Calculated properties

[transition-state theory on ωB97M-V//r2SCAN+rVV10] amorphous SiO2 dried to 1.4 free OH per nm², with strained Si atoms exposed, HfCl4 adsorbed on a full inhibitor layer of aniline (bound by aniline → C6H6N* + H*; 1.4 per nm²), less one molecule per cell,, 1.45 nm² supercell (remark: not checked against measurements; one patch of a glass that a learned potential made; the slab has a lower form; with estimated vibrations): Arrhenius activation energy for molecular desorption (250 °C) = 1.39 eV, log10(k_des/s⁻¹) for molecular desorption at 150 °C = 1.0, log10(k_des/s⁻¹) for molecular desorption at 250 °C = 4.2, log10(k_des/s⁻¹) for molecular desorption at 350 °C = 6.3
[transition-state theory on optB88-vdW//r2SCAN+rVV10] bare W(110), MoCl5 adsorbed on a full inhibitor layer of isopropanol (bound by iPrOH → C3H7O* + ½ H2; 4.0 per nm²), 1.48 nm² cell (remark: not checked against measurements; the inhibitors move aside, over an unknown barrier; with estimated vibrations): Arrhenius activation energy for molecular desorption (400 °C) = 4.09 eV, log10(k_des/s⁻¹) for molecular desorption at 250 °C = -20.7, log10(k_des/s⁻¹) for molecular desorption at 400 °C = -11.9, log10(k_des/s⁻¹) for molecular desorption at 550 °C = -6.4
[transition-state theory on optB88-vdW//r2SCAN+rVV10] bare ruthenium(0001), tetrakis(tert-butoxo)hafnium adsorbed on a full inhibitor layer of aniline (bound by aniline → C6H6N* + ½ H2; 1.9 per nm²), less one molecule per cell,, 1.57 nm² supercell (remark: not checked against measurements; with estimated vibrations): Arrhenius activation energy for molecular desorption (250 °C) = 1.60 eV, log10(k_des/s⁻¹) for molecular desorption at 150 °C = 3.0, log10(k_des/s⁻¹) for molecular desorption at 250 °C = 6.7, log10(k_des/s⁻¹) for molecular desorption at 350 °C = 9.2
[transition-state theory on r2SCAN+rVV10] a-Si3N4 with 4.3 NH2/nm² and 4.3 NH/nm², H2O adsorbed on a full inhibitor layer of trichloro(propyl)silane (bound by Si(nPr)Cl3 + H* → SiC3H7Cl2* + HCl; 2.6 per nm²), 1.16 nm² supercell (remark: this method missed its lab check on layers' densities and losses; one patch of a glass that a learned potential made; the slab has a lower form): Arrhenius activation energy for molecular desorption (250 °C) = 0.27 eV, log10(A_des / s⁻¹) for molecular desorption at 250 °C = 15.0, log10(k_des/s⁻¹) for molecular desorption at 150 °C = 11.8, log10(k_des/s⁻¹) for molecular desorption at 250 °C = 12.4, log10(k_des/s⁻¹) for molecular desorption at 350 °C = 12.8, log10(k_des/s⁻¹) for molecular desorption at 450 °C = 13.1
[transition-state theory on ωB97M-V//r2SCAN+rVV10] amorphous Al2O3 surface bearing 7.2 OH groups per nm², tris(dimethylamino)(methyl)silane adsorbed, 1.11 nm² supercell (remark: not checked against measurements; one patch of a glass that a learned potential made; the slab has a lower form): Arrhenius activation energy for molecular desorption (250 °C) = 1.15 eV, log10(k_des/s⁻¹) for molecular desorption at 150 °C = 7.8, log10(k_des/s⁻¹) for molecular desorption at 250 °C = 10.4, log10(k_des/s⁻¹) for molecular desorption at 350 °C = 12.2